Simulation summary

According to PET-MAD-S 1.6 (machine-learned potential), Zn3N2 (space group R-3c) has a lowest optical phonon frequency at Γ (imaginary shown as negative) of 96.72 cm⁻¹. According to rev-vdW-DF2, rhombohedral Au2Br6Te (space group R-3) has a lowest optical phonon frequency at Γ (imaginary shown as negative) of 27.20 cm⁻¹. At the SevenNet-0 (machine-learned potential) level, Sr2ZrSnO6 (space group P21/c) shows a lowest optical phonon frequency at Γ (imaginary shown as negative) of 86.71 cm⁻¹. At the PET-OMat-S (machine-learned potential) level, orthorhombic CrHf2MoN2 (space group Amm2) shows a lowest optical phonon frequency at Γ (imaginary shown as negative) of 88.72 cm⁻¹. According to DFT (r2SCAN), tetragonal Co4NiPt2Rh (space group P4/mmm) has a lowest optical phonon frequency at Γ (imaginary shown as negative) of 86.57 cm⁻¹. At the HSE12s level, orthorhombic Hf2N4TiZr (space group Pmmm) shows a lowest optical phonon frequency at Γ (imaginary shown as negative) of 109.3 cm⁻¹. At the PET-OMat-S (machine-learned potential) level, rhombohedral C3CrTaW2 (space group R3m) shows a lowest optical phonon frequency at Γ (imaginary shown as negative) of 59.97 cm⁻¹. According to DFT (LDA), trigonal AgCl6CoRb2 (space group P-3m1) has a lowest optical phonon frequency at Γ (imaginary shown as negative) of 58.02 cm⁻¹.